First-principles data

Calculations on SrIrO4 (space group #57) with hybrid DFT (HSE06) yield a calculated Eg of 1.20 eV.

Calculations on CdGaTe2I (space group #8) with hybrid DFT (HSE06) yield a calculated Eg of 1.94 eV.